First-principles data

(001)-oriented protactinium monocarbide surface (space group P4/mmm, tetragonal) by r²SCAN+rVV10 → work function Φ 2.38 eV
(13-3)-oriented MgAu8 surface (space group C2/m, monoclinic) by r²SCAN → work function Φ 4.83 eV